Computed values

orthorhombic Al4CaPd (space group Cmcm, orthorhombic) by r2SCAN -> volume 19 Å³ per atom
orthorhombic NbRb3Se2Te2 (space group Fmm2, orthorhombic) by HISS -> computed band gap 2.4 eV
monoclinic Ge5SiTi6 (space group C2, monoclinic) by r2SCAN -> computed band gap 0.0 eV
tetragonal O5Sr4Zn (space group I4/m, tetragonal) by HSE06 -> computed band gap 4.0 eV
triclinic Al8Fe9In4 (space group P1, triclinic), +2.25% equibiaxial strain in (100) by HSE06 -> density of states within about 0.4 eV of the Fermi level 0.228 states/eV per atom, spin polarisation near the Fermi level -15.32 %, largest spin moment on one atom 2.825 μB
triclinic Au8InPd2Sn (space group P-1, triclinic), -0.75% equibiaxial strain in (001) by PBEsol -> volume 17 Å³ per atom
monoclinic Ca4O5S3Sn2 (space group Pm, monoclinic), +0.5% equibiaxial strain in (001) by HSE06 -> lattice constant a 6.690 Å, lattice constant b 3.484 Å, lattice constant c 10.88 Å, density 3.877 g/cm³, mean distance to the nearest neighbour 2.264 Å, shortest distance from Ca to its first shell of neighbours 2.254 Å
orthorhombic CdHg3STe3 (space group Amm2, orthorhombic) by Stillinger-Weber (force field) -> lowest optical phonon at the zone centre (negative if imaginary) 42.08 cm⁻¹
tetragonal Cr4Ta5W (space group P4/mmm, tetragonal), P = 3 GPa by PBEsol -> volume 15 Å³ per atom
trigonal AuCu3InNi (space group P3m1, trigonal) by PBEsol -> volume 14 Å³ per atom
monoclinic C31H19N3 (space group Cc, monoclinic), -1.5% (001) biaxial strain, out-of-plane dimension fixed by rVV10 -> computed smallest direct gap 2.189 eV
monoclinic Au6CoMnPt (space group Cm, monoclinic) by PBEsol -> volume 16 Å³ per atom